Computed values

ReMnB in Pnma, no spin; DFT-PBE; bulk modulus K: 339 GPa
Pb2GaF7 in I-42d; DFT-PBE; atomic volume: 16.0 Å3/atom
Fe3O4 in Imma, no. 74; DFT-HSE06; net spin moment: 0.57 μ_B/atom; vs experiment: Fe3O4 (inverse spinel, Fd-3m): saturation moment per atom = 0.57 μB
chalcopyrite AlLiTe2; DFT-HSE06; theoretical band gap: 3.08 eV
thortveitite-type Mn2P2O7; r2SCAN+rVV10; current spin polarization along the optimal direction: 0.0 %; largest altermagnetic splitting between spin-up and spin-down bands: 0.00 eV; mean altermagnetic band splitting: 0.000 eV
TaO4B in Pmn2_1, no. 31; DFT-r2SCAN; formation energy per atom: -2.71 eV atom⁻¹
FeCsF5 in P4/m, no. 83; r2SCAN+U; formation energy per atom: -2.51 eV atom⁻¹
Cr2CCl2 in P-3m1, transition: Néel; r2SCAN linear response; Weiss temperature from linear-response exchange parameters: -310 K; energy width of the spin-wave dispersion from a linear-response (LR) calculation: 583 meV; spin-wave velocity (linear response): 96.0 km s⁻¹